Simulation summary

RuPt4Cu2Al (#123) by hybrid DFT (HSE06) -> density of states within about 0.4 eV of the Fermi level 0.526 states/eV per atom
Zr2Zn2GaAl, slab cut parallel to the (11-20) plane, around 8 angstroms thick, outermost aluminum swapped out for indium by DFT (PBEsol) -> density of states within about 0.2 eV of the Fermi level 0.633 states/eV per atom
Hf3Nb4C2N5 (P1), P substituting for N (site 3 of 5), 1 in 10 by SevenNet-0 (machine-learned potential) -> substitution energy 2.64 eV
Ta2W3Mo4 (#164) by PET-OMat-S (machine-learned potential) -> shear modulus (Hill average) 111.9 GPa, Young's modulus (Hill average) 292.9 GPa, elastic constant C11 400.3 GPa, elastic constant C12 179.1 GPa, elastic constant C13 189.7 GPa, elastic constant C33 383.4 GPa
PtCu2Ni4 (#2) by r²SCAN+rVV10 -> density of states within about 0.4 eV of the Fermi level 0.974 states/eV per atom, spin polarisation near the Fermi level -64.82 %, largest spin moment on one atom 0.706 μB
V2W5C2N5 (P3m1), Mo substituting for W (site 4 of 5), 20% Mo by optB86b-vdW -> density of states within about 0.4 eV of the Fermi level 0.343 states/eV per atom
LaY2RhPd2Sn3 (#38), (010) slab, 12.9 Å thick film by hybrid DFT (HSE06) (remark: doubtful: it includes the strain energy of another functional's geometry) -> surface energy 1.25 J/m²
Nb4TaAlMo2 (#123) by MS1 -> density of states within about 0.4 eV of the Fermi level 0.761 states/eV per atom